DFT results

- C4N2Nb3Ta3 (Pm): PBEsol density of states within about 0.4 eV of the Fermi level 0.438 states/eV per atom
- NbSi4Ti (C2/m), +0.75% biaxial strain parallel to (001): PBEsol density of states within about 0.4 eV of the Fermi level 0.406 states/eV per atom, energy relative to the unstrained cell 1.426 meV/atom, mean in-plane stress, positive in tension 1.806 GPa
- GaMn (P4/mmm), on the lattice of NiMn: r2SCAN+rVV10 density of states within about 0.4 eV of the Fermi level 1.118 states/eV per atom, largest spin moment on one atom 2.497 μB
- Al2C4Ti3W3 (P-3m1): LAK density of states within about 0.4 eV of the Fermi level 0.319 states/eV per atom
- GaTaTe4 (P2/m), in the unit cell of GaVTe4: PBE+D3(BJ) density of states within about 0.4 eV of the Fermi level 0.448 states/eV per atom
- HfN6Ti2Zr3 (P-3m1), +2% [11-20] uniaxial strain: PBEsol density of states within about 0.4 eV of the Fermi level 0.345 states/eV per atom, energy relative to the unstrained cell 5.001 meV/atom, uniaxial stress, positive in tension 7.398 GPa
- GeMoSi7W3 (Pmm2): r2SCAN+rVV10 density of states within about 0.4 eV of the Fermi level 0.106 states/eV per atom
- O6ReW (Pmma), +3% [100] uniaxial strain: r2SCAN density of states within about 0.4 eV of the Fermi level 0.134 states/eV per atom
- SnSi5C4Ge2 (P3m1), -1.5% uniaxial strain along [1-100]: PBE density of states within about 0.4 eV of the Fermi level 0.177 states/eV per atom
- Zn3Al2Ge3N8 (Pm), -1.6% uniaxial strain along [100]: PBEsol density of states within about 0.4 eV of the Fermi level 0.142 states/eV per atom, energy relative to the unstrained cell 1.701 meV/atom, uniaxial stress, positive in tension -2.584 GPa
- CuMn4NiO8 (F-43m): MS2 density of states within about 0.4 eV of the Fermi level 0.626 states/eV per atom, spin polarisation near the Fermi level -20.85 %, largest spin moment on one atom 2.300 μB
- AlCdMg14 (P-6m2): SCAN density of states within about 0.4 eV of the Fermi level 0.352 states/eV per atom
- HfS8Ta2Zr (P2/m), -3% axial strain along [010] at fixed cross-section: PBE density of states within about 0.4 eV of the Fermi level 0.322 states/eV per atom
- NaY2Zn8In (Pmm2), -0.8% uniaxial strain along [001]: PBE density of states within about 0.4 eV of the Fermi level 0.489 states/eV per atom, energy relative to the unstrained cell 0.378 meV/atom, uniaxial stress, positive in tension -0.616 GPa
- AlB5Sb6 (P-6m2): LDA (remark: doubtful) density of states within about 0.4 eV of the Fermi level 0.279 states/eV per atom
- HfN3NbTa (P2_1/m), -0.8% [100] uniaxial strain: PBEsol density of states within about 0.4 eV of the Fermi level 0.301 states/eV per atom, energy relative to the unstrained cell 0.701 meV/atom, uniaxial stress, positive in tension -2.553 GPa
- CCrNTi (Pmmm), shear strain of +4.5% between the [010] and [001] directions: PBEsol density of states within about 0.4 eV of the Fermi level 0.248 states/eV per atom, largest spin moment on one atom 2.048 μB, energy relative to the unstrained cell 10.71 meV/atom, shear stress 8.335 GPa
- EuCo2Al9 (P6/mmm), +4.5% uniaxial strain along [1-100]: PBE density of states within about 0.4 eV of the Fermi level 0.532 states/eV per atom, spin polarisation near the Fermi level 53.35 %, largest spin moment on one atom 6.603 μB, energy relative to the unstrained cell 13.06 meV/atom, uniaxial stress, positive in tension 5.427 GPa
- C5GeSi4Sn2 (Pm): PBEsol density of states within about 0.4 eV of the Fermi level 0.094 states/eV per atom
- rhombohedral elemental antimony: PBE+SOC (remark: doubtful) density of states within about 0.4 eV of the Fermi level 0.174 states/eV per atom
- AgCuAs2S2 (Pmn21): LDA density of states within about 0.4 eV of the Fermi level 0.087 states/eV per atom
- Fe3Mn (C2/m): PBE density of states within about 0.4 eV of the Fermi level 1.157 states/eV per atom, largest spin moment on one atom 1.863 μB
- CuGaO2 (P3m1), -1% biaxial strain in the (0001) plane: PBE+D3(BJ) density of states within about 0.4 eV of the Fermi level 0.387 states/eV per atom, spin polarisation near the Fermi level -21.27 %, largest spin moment on one atom 0.276 μB
- MoS8WZr2 (Pm): r2SCAN+rVV10 density of states within about 0.4 eV of the Fermi level 0.499 states/eV per atom
- Hf3Ni2Si3 (Cmcm): PBE density of states within about 0.4 eV of the Fermi level 0.489 states/eV per atom
- C5Ge2Si5 (Cm), at 12 gigapascals: MS2 (remark: doubtful: the cells may differ in a second way, such as a distortion that only some of them made, so their differences needn't come from the stated change) density of states within about 0.4 eV of the Fermi level 0.239 states/eV per atom
- VMoN2 (P3m1), P3m1 order with 12% unlike pairs: PBE density of states within about 0.4 eV of the Fermi level 0.400 states/eV per atom
- Ta2TiMoS8 (Pmm2), -0.5% biaxial strain in the (010) plane: rev-vdW-DF2 density of states within about 0.4 eV of the Fermi level 0.616 states/eV per atom, energy relative to the unstrained cell 0.776 meV/atom, mean in-plane stress, positive in tension -1.202 GPa
- Au2AgIn (P-6m2), at 0.5 GPa: PBE density of states within about 0.4 eV of the Fermi level 0.335 states/eV per atom
- AlIn5Li6 (P3m1), at 10 gigapascals: LDA density of states within about 0.4 eV of the Fermi level 0.131 states/eV per atom
- NbZrSi2O8 (I-4m2), -1.5% biaxial strain in the (110) plane: PBEsol (remark: doubtful) density of states within about 0.4 eV of the Fermi level 0.229 states/eV per atom
- AuIn3 (P4_2/mnm): r2SCAN density of states within about 0.4 eV of the Fermi level 0.390 states/eV per atom